Calculated properties

r2SCAN predicts that Fe(Sn) in rock-salt tin monotelluride in Fm-3m (on 1 of 16 sublattice sites) (remark: doubtful: the cells may differ in a second way, such as a distortion that only some of them made, so their differences needn't come from the stated change) has a substitution energy of 1.20 eV. r2SCAN+D4 gives Se substituting for Te in CuZn2GaTe4 in I-42m (1 in 20) a substitution energy of -0.40 eV. HSE06 predicts that Rb(Ba) in tetragonal BaIn4Ga3 in P4/mmm (on 1 of 4 sublattice sites) has a substitution energy of 1.42 eV. optB88-vdW predicts that Sc(Ti) in monoclinic TiV5 in C2/m (on 1 of 4 sublattice sites) (remark: doubtful: it includes the strain energy of another functional's geometry) has a substitution energy of 0.71 eV.